Computed values

crystal; symmetry; case; functional; result
O₆Sc₃Y; R3̄; -; DFT-PBEsol; "lowest zone-center optical phonon frequency (negative if imaginary) 92.69 cm⁻¹; mean clamped-ion dielectric constant 4.556; isotropically averaged refractive index n(λ → ∞) 2.135; Δn (ne − no) 0.018"
HfGe2; Cmcm; +2% uniaxial strain along [001], other dimensions held; hybrid DFT (HSE06); "density of states within about 0.2 eV of the Fermi energy 0.264 states/eV per atom; total energy per atom referenced to zero strain 5.044 meV per atom; uniaxial stress (tension positive) 4.262 GPa"
Ba4SrAu2S2O6; C2/m; -; DFT-PBEsol; electron effective mass m* 0.55 m0
Be₄MgS₂Se₃; R3m; -; DFT-PBEsol; static k value 7.9